DFT results

substitutional Cl on one S site with an adjacent S vacancy on the opposite side of free-standing monolayer 2H-WS$_2$
functional: rev-vdW-DF2
remark: a lower bound, as the guest's own compounds aren't counted; not checked against measurements
formation energy at q = 0 under tungsten-rich conditions with Cl$_2$ gas as the chlorine source: 1.42 eV
formation energy at q = 0 under sulfur-rich conditions with Cl$_2$ gas as the chlorine source: 3.91 eV

Mn substituting for W adjacent to V_Se in free-standing monolayer 2H-WSe$_2$
functional: rev-vdW-DF2
remark: its spin or shape changed in this method; not checked against measurements
formation energy when neutral (from α-Mn, bcc W and solid Se): 3.29 eV

intralayer Mo interstitial in freestanding monolayer 2H-MoS$_2$ under 4% biaxial tensile strain
functional: rev-vdW-DF2
remark: not checked against measurements
formation energy of the neutral defect relative to bulk bcc Mo: 2.83 eV
neutral defect formation energy (Mo-rich): 2.83 eV
neutral defect formation energy (S-rich): 5.37 eV

free-standing 2H-MoSe$_2$ ML with Ta at one Mo site and an H atom adsorbed beside it
functional: rev-vdW-DF2
remark: the same atoms are lower as another defect; not checked against measurements
formation energy when neutral (from bcc Ta, H2 gas and bcc Mo): 0.32 eV